Computed values

PBEsol + harmonic transition-state theory on rescaled r2SCAN geometries and vibrations gives diffusion of interstitial H in titanium nitride (Fm-3m) (no tunneling) (remark: not checked against measurements) a base-10 logarithm of the diffusivity D (m²/s) at 100 °C of -10.7, a base-10 logarithm of the diffusivity D (m²/s) at 400 °C of -8.7, a base-10 logarithm of the diffusivity D (m²/s) at 800 °C of -7.9, a diffusion activation energy Q (from the slope of the Arrhenius plot at 400 °C) of 0.31 eV and a log10 of the diffusion pre-exponential factor D0 (m²/s) at 400 °C of -6.4.

PBEsol + harmonic transition-state theory on rescaled r2SCAN geometries and vibrations gives diffusion of interstitial H in ruthenium aluminide (Pm-3m) (no tunneling) (remark: not checked against measurements) a base-10 logarithm of the diffusivity D (m²/s) at 100 °C of -8.6, a base-10 logarithm of the diffusivity D (m²/s) at 400 °C of -7.7, a base-10 logarithm of the diffusivity D (m²/s) at 800 °C of -7.3, a diffusion activation energy Q (from the slope of the Arrhenius plot at 400 °C) of 0.15 eV and a log10 of the diffusion pre-exponential factor D0 (m²/s) at 400 °C of -6.6.

PBEsol + harmonic transition-state theory on rescaled r2SCAN geometries and vibrations gives diffusion of interstitial N in niobium (Im-3m) (remark: the same calculation in r2SCAN missed its lab check on diffusivities) a base-10 logarithm of the diffusivity D (m²/s) at 100 °C of -26.7, a base-10 logarithm of the diffusivity D (m²/s) at 400 °C of -17.8, a base-10 logarithm of the diffusivity D (m²/s) at 800 °C of -13.6, a diffusion activation energy Q (from the slope of the Arrhenius plot at 400 °C) of 1.49 eV and a log10 of the diffusion pre-exponential factor D0 (m²/s) at 400 °C of -6.6.

r2SCAN+rVV10 + harmonic transition-state theory on rescaled r2SCAN geometries and vibrations predicts that diffusion of interstitial O in palladium silicide (P-62m) (in the slowest direction, within the (001) plane) (remark: not checked against measurements; one saddle of the network is mostly a move of host atoms, with an assumed prefactor; reaching this path from the most stable site may cost more) has a base-10 logarithm of the diffusivity D (m²/s) at 100 °C of -30.6, a base-10 logarithm of the diffusivity D (m²/s) at 400 °C of -20.3, a base-10 logarithm of the diffusivity D (m²/s) at 800 °C of -15.6, a diffusion activation energy Q (from the slope of the Arrhenius plot at 400 °C) of 1.70 eV and a log10 of the diffusion pre-exponential factor D0 (m²/s) at 400 °C of -7.6.

PBEsol + harmonic transition-state theory on rescaled r2SCAN geometries and vibrations predicts that diffusion of interstitial O in rhodium aluminide (Pm-3m) (remark: not checked against measurements; most of the impurity would be trapped at vacancies, so a measured diffusivity would be lower) has a base-10 logarithm of the diffusivity D (m²/s) at 100 °C of -8.7, a base-10 logarithm of the diffusivity D (m²/s) at 400 °C of -7.8, a base-10 logarithm of the diffusivity D (m²/s) at 800 °C of -7.3, a diffusion activation energy Q (from the slope of the Arrhenius plot at 400 °C) of 0.16 eV and a log10 of the diffusion pre-exponential factor D0 (m²/s) at 400 °C of -6.6.

r2SCAN + harmonic transition-state theory predicts that diffusion of interstitial Br in ruthenium (P63/mmc) (in the slowest direction, along [001]) (remark: not checked against measurements; the small cell strains the interstitial, raising its energy; the small cell strains the saddle, raising its energy; most of the impurity would be trapped at vacancies, so a measured diffusivity would be lower) has a base-10 logarithm of the diffusivity D (m²/s) at 100 °C of -19.2, a base-10 logarithm of the diffusivity D (m²/s) at 400 °C of -13.4, a base-10 logarithm of the diffusivity D (m²/s) at 800 °C of -10.7, a diffusion activation energy Q (from the slope of the Arrhenius plot at 400 °C) of 0.97 eV and a log10 of the diffusion pre-exponential factor D0 (m²/s) at 400 °C of -6.1.

r2SCAN + harmonic transition-state theory gives diffusion of interstitial H in copper (Fm-3m) (no tunneling) (remark: this method missed its lab check on activation energies) a base-10 logarithm of the diffusivity D (m²/s) at 100 °C of -11.9, a base-10 logarithm of the diffusivity D (m²/s) at 400 °C of -9.4, a base-10 logarithm of the diffusivity D (m²/s) at 800 °C of -8.2, a diffusion activation energy Q (from the slope of the Arrhenius plot at 400 °C) of 0.42 eV and a log10 of the diffusion pre-exponential factor D0 (m²/s) at 400 °C of -6.2.

r2SCAN+rVV10 + harmonic transition-state theory on rescaled r2SCAN geometries and vibrations gives diffusion of interstitial Cl in Ru2Al3 (I4/mmm) (in the fastest direction, within the (001) plane) (remark: not checked against measurements; most of the impurity would be trapped at vacancies, so a measured diffusivity would be lower; reaching this path from the most stable site may cost more) a base-10 logarithm of the diffusivity D (m²/s) at 100 °C of -30.2, a base-10 logarithm of the diffusivity D (m²/s) at 400 °C of -19.6, a base-10 logarithm of the diffusivity D (m²/s) at 800 °C of -14.6, a diffusion activation energy Q (from the slope of the Arrhenius plot at 400 °C) of 1.77 eV and a log10 of the diffusion pre-exponential factor D0 (m²/s) at 400 °C of -6.3.

r2SCAN + harmonic transition-state theory gives P migration by the interstitial mechanism in TiAl (P4/mmm) (in the fastest direction, along [001]) (remark: not checked against measurements; run without spin, though r2SCAN would give the crystal moments; most of the impurity would be trapped at vacancies, so a measured diffusivity would be lower) a base-10 logarithm of the diffusivity D (m²/s) at 100 °C of -28.5, a base-10 logarithm of the diffusivity D (m²/s) at 400 °C of -18.2, a base-10 logarithm of the diffusivity D (m²/s) at 800 °C of -13.3, a diffusion activation energy Q (from the slope of the Arrhenius plot at 400 °C) of 1.72 eV and a log10 of the diffusion pre-exponential factor D0 (m²/s) at 400 °C of -5.3.

RPBE + harmonic transition-state theory on rescaled r2SCAN geometries and vibrations gives F migration by the interstitial mechanism in TiAlN2 (I41/amd) (at rest F takes a site of N and pushes that atom out, in the slowest direction, within the (001) plane) (remark: not checked against measurements; most of the impurity would be trapped at vacancies, so a measured diffusivity would be lower; reaching this path from the most stable site may cost more) a base-10 logarithm of the diffusivity D (m²/s) at 100 °C of -22.0, a base-10 logarithm of the diffusivity D (m²/s) at 400 °C of -15.3, a base-10 logarithm of the diffusivity D (m²/s) at 800 °C of -12.3, a diffusion activation energy Q (from the slope of the Arrhenius plot at 400 °C) of 1.12 eV and a log10 of the diffusion pre-exponential factor D0 (m²/s) at 400 °C of -6.9.

r2SCAN + harmonic transition-state theory predicts that B migration by the interstitial mechanism in W (Im-3m) (remark: this method missed its lab check on diffusivities) has a base-10 logarithm of the diffusivity D (m²/s) at 100 °C of -29.6, a base-10 logarithm of the diffusivity D (m²/s) at 400 °C of -19.3, a base-10 logarithm of the diffusivity D (m²/s) at 800 °C of -14.6, a diffusion activation energy Q (from the slope of the Arrhenius plot at 400 °C) of 1.71 eV and a log10 of the diffusion pre-exponential factor D0 (m²/s) at 400 °C of -6.5.

RPBE + harmonic transition-state theory on rescaled r2SCAN geometries and vibrations predicts that C migration by the interstitial mechanism in Ti (P63/mmc) (in the fastest direction, within the (001) plane) (remark: the same calculation in r2SCAN missed its lab check on diffusivities) has a base-10 logarithm of the diffusivity D (m²/s) at 100 °C of -30.8, a base-10 logarithm of the diffusivity D (m²/s) at 400 °C of -19.7, a base-10 logarithm of the diffusivity D (m²/s) at 800 °C of -14.6, a diffusion activation energy Q (from the slope of the Arrhenius plot at 400 °C) of 1.84 eV and a log10 of the diffusion pre-exponential factor D0 (m²/s) at 400 °C of -5.9.